Computed values

formula	space group	system	theory	remark	result
Ba2YFeO6	Fm-3m, no. 225	T = 300 K	r2SCAN+U	-	lattice component of thermal conductivity (κ_l) 7.7 W/m·K; lattice thermal conductivity κ_l in the absence of isotopic disorder 7.8 W/m·K; lattice thermal conductivity κ_L for 100 nm grains 5.1 W/m·K; lattice heat diffusivity 3.1 mm²/s; C_V/V 2.48 MJ/(m³ K); heat-capacity-weighted anharmonic phonon linewidth as a percentage of frequency 1.5
BaVN2	Cmce, no. 64	T = 300 K	r2SCAN meta-GGA	-	lattice component of thermal conductivity (κ_l) 3.5 W/m·K; lattice thermal conductivity κ_l in the absence of isotopic disorder 3.5 W/m·K; lattice thermal conductivity κ_L for 100 nm grains 2.8 W/m·K; lattice heat diffusivity 1.8 mm²/s; C_V/V 1.95 MJ/(m³ K); heat-capacity-weighted anharmonic phonon linewidth as a percentage of frequency 2.0
RbSbO2	C2/c, no. 15	T = 300 K	r2SCAN meta-GGA	-	phononic part of the thermal conductivity for heat flow along the crystallographic a axis 1.7 W/m·K; lattice thermal conductivity along [010] 0.70 W/m·K; κ_lat (c axis) 3.1 W/m·K
WTeSe	C2/m	at 300 K	r2SCAN+rVV10	metallic, and in good metals electrons carry most of the heat; the lattice part leaves out scattering by electrons, so may be too high	phononic part of the thermal conductivity for heat flow along the crystallographic a axis 3.9 W/m·K; lattice thermal conductivity along [010] 10 W/m·K; κ_lat (c axis) 17 W/m·K